Calculated properties

single W adatom on the Cu_0.75Sn_0.25 top layer of Cu(111); RPBE (remark: not checked against measurements; the adatom is metastable, as it's lower once it enters or rearranges the surface; functionals disagree on its spin; the added element's arrangement is assumed); adatom migration barrier for hopping in the most favorable direction 0.459 eV; exchange-mechanism migration barrier of the adatom at the surface 0.811 eV
single Ti atom adsorbed on the Ag(111) surface at a biaxial tensile strain of 3%; r2SCAN+rVV10 (remark: not checked against measurements); adatom migration barrier for hopping in the most favorable direction 0.027 eV